With RPBE ΔSCF on r2SCAN+rVV10 geometries, we obtain for an F atom (bonded to Si; one of 2 alike) of intact adsorbed SiF2 on clean NiAl(110) (areal coverage of 1.08 per square nanometer) (remark: not checked against measurements) a F 1s binding energy shift relative to F bonded to Si in gas-phase SiF2 (work function of the adsorbate-free surface added) of -2.99 eV.